First-principles data

Calculations on CaTiO3 (perovskite, 8 f.u. cell, 1 Ta in place of Ti, 1 N in place of O) (stress-free P1 cell, most stable ordering found, pseudocubic frame with a ≤ b ≤ c, single-domain state at 0 K, strain held fixed) with LDA (remark: the same calculation in r2SCAN+rVV10 missed its lab check; functionals disagree on how polar it is; the cell is polar, so this may be a frozen ferroelectric's response; r2SCAN+rVV10 overestimates undoped CaTiO3's permittivity) yield a lowest principal static permittivity of 141, a middle principal static permittivity of 228 and a highest principal static permittivity of 550.